| compound | space group | functional | remark | result |
|---|---|---|---|---|
| lutetium oxyhydride (LuHO) | P4/nmm | vdW-DF-cx | - | density 8.48 g/cm³; energy above competing phases 141 meV/atom |
| AuAgF9 | Cm | DFT-PBE | - | density 3.87 g/cm³; energy above competing phases 10 meV/atom; cohesive energy 2.27 eV/atom; states at Fermi level 0.83 per eV per atom |
| TcNiLa2O6 | P2_1/c | r2SCAN+U | - | density 7.06 g/cm³; energy above competing phases -24 meV/atom |
| ScMgGa | F-43m | DFT-r2SCAN | - | density 3.45 g/cm³; energy above competing phases 127 meV/atom; cohesive energy 3.21 eV/atom |
| Nb3Hf5Te4 | P4mm | r2SCAN+rVV10 | - | volume 23 Å³/atom |
| WMg3N4 | Pmn2_1 | an optimally tuned hybrid with spin-orbit coupling | - | calculated band gap 5.2 eV |
| Bi3AgS5 | C2/m | DFT-r2SCAN | - | net magnetic moment 0.0 μB/atom |
| K2FeC2O6 | C2/m | PBEsol+U+V | - | d share of the valence-band top by PBEsol+U+V 0.0 %; mean U by linear response 7.92 eV; mean V to the ligands by linear response 1.37 eV |
| VNdO3 | Pnma | a study of an altermagnet's splitting in HSE06 (with r2SCAN+U's k-mesh correction) | from a coarse k-mesh | mean altermagnetic splitting in HSE06 0.009 eV |
| Cs2Ti2O5 | R-3m | G₀W₀@r2SCAN | - | calculated excess of the least direct gap over the band gap by G0W0, before the exciton 0.00 eV |
| RbNa2PtAu | I4mm | DFT-r2SCAN | - | density 6.25 g/cm³; energy above competing phases 120 meV/atom; cohesive energy 2.57 eV/atom; states at Fermi level 0.04 per eV per atom |
| CoRbO2 | Cmcm | DFT-r2SCAN | - | net magnetic moment 0.0 μB/atom |